First-principles data

MACE-MPA-0 (machine-learned potential) run on CdTiO2Se (P4/mmm) finished: stiffness matrix element C44 = 21.20 GPa, Hill-averaged Poisson ratio = 0.282, longitudinal acoustic velocity (polycrystalline average) = 5.365 km/s, speed of sound (shear waves, polycrystal) = 2.957 km/s, θD from elastic constants = 389.6 K
PBE run on MgCdSn2O6 (R3), at 9 GPa finished: calculated band-gap energy = 1.87 eV